Crystal & Symmetry & Method & Result \\
\hline
TlAgZrTeSeS & P21/m & r2SCAN+rVV10 & E_form -0.95 eV atom⁻¹ \\
Zr₆AuSn₂ & No. 189 & r2SCAN & density of states at the Fermi energy including spin-orbit interaction 0.74 per eV per atom \\
CrPaF6 & I4/mmm & r2SCAN+U & width of the fully spin-polarized energy window below the VBM 5.68 eV; spin splitting between the conduction band edges 0.69 eV \\
SrLaCoFeO₆ & No. 8 & r2SCAN+U & electron effective mass for density of states calculations 0.78 mₑ; effective density of states for electrons at room temperature 1.7e+19 cm⁻³; E(next same-spin CB) − E(lowest CB) 1.89 eV; absolute energy difference between the majority- and minority-spin conduction band edges 0.74 eV; hole effective mass mh* 0.47 mₑ; mdh* 1.7 mₑ \\
Y₆BiP₂S₃ & No. 12 & r2SCAN & interband imaginary permittivity ε″ at 0.5 eV 34; interband imaginary permittivity ε″ at 0.75 eV 21; interband imaginary permittivity ε″ at 1 eV 7.0; interband imaginary permittivity ε″ at 1.25 eV 4.5; interband imaginary permittivity ε″ at 1.5 eV 3.0; interband imaginary permittivity ε″ at 2 eV 3.5 \\
Cu₂FeAsO₆ & No. 1 & r2SCAN+U & electric field gradient (EFG) Vzz at iron nuclei -2.52 ×10²¹ V/m²; Fe quadrupolar asymmetry parameter ηQ 0.74; electric field gradient (EFG) Vzz at arsenic nuclei 1.48 ×10²¹ V/m²; As quadrupolar asymmetry parameter ηQ 0.75; As quadrupolar coupling magnitude 11.1 MHz; highest As NQR frequency 6.04 MHz \\
W(BO3)2 & C2/m & r2SCAN + SOC & r2SCAN gap with SOC 1.89 eV \\
Ti₂NiRuSb₂ & No. 122 & HSE06 & calculated Eg (direct) 0.96 eV; calculated electronic band gap Eg with SOC included 0.75 eV; calculated minimum direct band gap with spin-orbit coupling 0.94 eV \\
C₁₅H₁₁N₃O₄S & No. 4 & r2SCAN+rVV10 & electron effective mass m* 3.30 mₑ \\
CaPd₄Si₄ & No. 137 & r2SCAN & interband imaginary permittivity ε″ at 0.5 eV 28; interband imaginary permittivity ε″ at 0.75 eV 37; interband imaginary permittivity ε″ at 1 eV 31; interband imaginary permittivity ε″ at 1.25 eV 30; interband imaginary permittivity ε″ at 1.5 eV 24; interband imaginary permittivity ε″ at 2 eV 22 \\
Tl₃Pu₂ZrTe₆ & No. 12 & r2SCAN+rVV10 & avg. Bader charge (Tl) 0.49 e; avg. Bader charge (Pu) 1.50 e; avg. Bader charge (Zr) 1.74 e; avg. Bader charge (Te) -1.03 e \\
Cs2AgVS4 & Fddd & r2SCAN+rVV10 & electric field gradient (EFG) Vzz at vanadium nuclei 1.75 ×10²¹ V/m²; V quadrupolar asymmetry parameter ηQ 0.47; V quadrupolar coupling magnitude 2.20 MHz; highest V NQR frequency 0.460 MHz; electric field gradient (EFG) Vzz at sulfur nuclei -3.87 ×10²¹ V/m²; S quadrupolar asymmetry parameter ηQ 0.93 \\
Rh₄Sn₃Sb & No. 6 & r2SCAN & unscreened free-carrier plasma energy ħω_p 4.49 eV; minimum principal-axis bare plasma energy ħω_p,min 2.81 eV; first (lowest) plasmon energy 16.49 eV; solar absorptance αs (opaque) 46 %; visible light transmission (VLT) through a 10 nm film 28 %; hyperbolic window width 0.00 eV \\
Mg₆Pd₅Zn & No. 71 & r2SCAN & avg. Bader charge (Mg) 1.58 e; avg. Bader charge (Pd) -1.72 e; avg. Bader charge (Zn) -0.90 e \\
Sr₂Pd₄CuAs₃ & No. 115 & r2SCAN & position of the reflectivity dip 690 nm; minimum reflectance of the dip 46 % \\
Cs₂CuBr₄ & No. 62 & r2SCAN+rVV10 & total magnetic moment per atom 0.00 Bohr magnetons per atom \\